Simulation summary

rutile SnO2 (P42/mnm), Al on Sn's site next to Ta on Sn's site, in its lowest form at each charge; HSEsol (remark: not checked against measurements); (1+/0) defect level above the top of the valence band 0.30 eV; d(E$_T$ − E$_V$)/dp, +1/0 level -6 meV/GPa; pressure coefficient of E$_C$ − ε(+1/0) 59 meV/GPa